LC-ωPBE run on Si dangling bond backed by two O and one Si near the SiO2/Si(110) interface, 1.4 Å into the amorphous SiO2 from interface 1, total charge 0, reaction: Si• + NH3 → Si-NH2 + H (remark: one path at one site in one model; the released atom ends up bonded, not free; an end point may not be fully relaxed; the path dips below its end; not checked against measurements) finished: energy of the final state relative to the neutral dangling bond alone and NH3 in the gas = 0.03 eV